Calculated properties

- an O vacancy in amorphous In-Zn oxide (In:Zn = 1:5), 24 sampled sites that can trap electrons, Fermi level at the conduction band minimum: DD-PBE0 (remark: a learned potential made the glass; not checked against measurements) share of sites whose stable charge is 0 50 %, share of sites whose stable charge is +2 50 %